LDA run on 15R-ZnS in R3m, (11-20) surface, 5.8 Å film (remark: doubtful: it includes the strain energy of another functional's geometry) finished: E_surf = 0.65 J/m2